Simulation summary

* rutile TiO2 in P42/mnm, Ta on Ti's site, charge 0, spin 1/2, about C2v symmetry, nucleus: Ti with 6 O at 1.92 to 2.00 Å, 3.56 Å from the atom with the most spin, mean of 2 alike: PBEsol on HSE06 geometries (remark: hardly checked against measurements for such a metal; the defect's images may have set the spin's place; much of the isotropic part may be the PAW potential's error; the orbital term is left out, and may be large) isotropic HFCC of titanium-47 -0.89 MHz